polar orthorhombic (Pca21) HfO2 with Na on 6.25% of the cation sites and compensating vacancies on 4.69% of the O sites, stress-free, one quasi-random Hf30Na2O61 cell by DFT-PBEsol => mean static permittivity (at fixed strain) 25.0, static permittivity along the long axis a (at fixed strain) 20.8, static permittivity along b (at fixed strain) 24.5, static permittivity along the polar axis c (at fixed strain) 29.9
diamond(001)-2×1, otherwise covered with H, reaction BH2* → BH* + H* (decomposition of an adsorbed fragment; the group's H moves to a surface C atom that is bonded to its site) at the two atoms of one dimer (C-BH2 and bare C), 1.01 nm² cell by transition-state theory on rev-vdW-DF2//r²SCAN+rVV10 (remark: r2SCAN+rVV10 missed its lab check on barriers; the surface rearranged as it relaxed) => log10 of the rate constant of crossing the barrier in s⁻¹ (700 °C) 7.6, log10 of the rate constant of crossing the barrier in s⁻¹ (900 °C) 8.6, log10 of the rate constant of crossing the barrier in s⁻¹ (1100 °C) 9.3